Calculated properties

Formula & Space group & Case & Theory & ¹⁷O hyperfine coupling (A$_{xx}$ + A$_{yy}$ + A$_{zz}$)/3 [MHz] & Anisotropic ¹⁷O hyperfine coupling constant b (A∥ = a + 2b) [MHz] & ¹⁷O quadrupole coupling constant [MHz] & Spin density integrated over the atom's Voronoi cell [electrons] \\
\hline
InGaZnO4 & P2/m & Ir on Ga's site, Ga and Zn ordered in rows, charge 0, spin 1, about Cs symmetry, nucleus: O with 1 Ga at 1.86 Å, 1 Zn at 1.99 Å and 1 Ir at 2.02 Å, 2.02 Å from the atom with the most spin, mean of 2 alike & PBEsol on HSE06 geometries & -20.5 & 4.88 & 5.92 & 0.138 \\